DFT results

With r²SCAN+rVV10, we obtain for the etch step (*Si)2Si(OH)2 + HF(g) → (*Si)SiF(OH)2 + *SiH (HF breaking the Si-Si back bond; once the site has reacted with 1 H2O) on Si(111) terminated with one H per outermost Si atom (1.15 nm² slab cell) a zero-point correction to the activation barrier (from the adsorbed state) of -0.16 eV, a zero-point correction to the transition-state energy (relative to the separated reactants) of -0.06 eV, a zero-point correction to the adsorption energy before reaction of 0.1 eV and a zero-point correction to the reaction energy (from the separated reactants to the product) of 0.02 eV.
With r²SCAN+rVV10, we obtain for the reaction C2H5* → H* + C2H4(g) (β-hydride elimination; the group's β H atom goes to a surface Ga atom that is two bonds from its site) at two bonded surface atoms (Ga-C2H5 and bare As) on otherwise clean GaAs(111)A-2×2 (in-plane supercell area 1.66 nm²) a zero-point correction to the activation barrier of -0.17 eV and a zero-point correction to the reaction energy (to the separated products) of -0.19 eV.
Calculations on the reaction O-Hf(NEtMe)3* + MeOH → O-Hf(NEtMe)2(OMe)* + HNEtMe (co-reactant's ligand exchange; following O-H* + Hf(NEtMe)4 → O-Hf(NEtMe)3* + HNEtMe; the grafted Hf is bonded to one O and one OH of the surface) on alpha-cristobalite SiO2 (101) surface, single silanol coverage 4.9 /nm² (in-plane supercell area 1.63 nm²) with r²SCAN+rVV10 yield a zero-point correction to the activation barrier (from the adsorbed state) of -0.11 eV, a zero-point correction to the transition-state energy (relative to the separated reactants) of -0.07 eV, a zero-point correction to the adsorption energy before reaction of 0.03 eV and a zero-point correction to the reaction energy (from the separated reactants to the separated products) of 0.04 eV.
With r²SCAN+rVV10, we obtain for the reaction CH3* + H* → CH4(g) (recombinative desorption) at two neighbouring top atoms (Si-CH3 and Ge-H) on otherwise H-passivated Si(111) surface (in-plane supercell area 1.15 nm²) a zero-point correction to the activation barrier of -0.12 eV.